Simulation summary

With r²SCAN, by a search for non-collinear orders, we obtain for neodymium iridate pyrochlore (remark: 4f moments left out) a net moment with spins free to turn of 1.99 μB per formula unit.
Calculations on MnFe$_5$Ir$_2$ (No. 123) with r²SCAN, by a search for non-collinear orders yield a net moment with spins free to turn of 10.99 μB per formula unit.